DFT results

- orthorhombic FeGa10La2 in Fmmm, silicon incorporated on the gallium sublattice (site 2 of 4), site fraction 1/20: PBEsol+DMFT (remark: not the ground state) largest lasting moment of a d shell in the paramagnet 0.987 μB, largest instantaneous moment of a d shell 1.867 μB